First-principles data

1. bare TiN(100), reaction Ru(cymene)(chd) → Ru(cymene)* + chd* (Ru(cymene)(chd) = (1,3-cyclohexadiene)(p-cymene)ruthenium) at a full inhibitor layer of acetylacetone (enol) (bound by Hacac → C5H7O2* + ½ H2; 3.4 per nm²), 1.78 nm² cell: r2SCAN+rVV10 (remark: not checked against measurements; a surface atom is drawn up, over an unknown barrier; from a constrained structure, not a true saddle) saddle-point energy relative to the isolated reactants 6.33 eV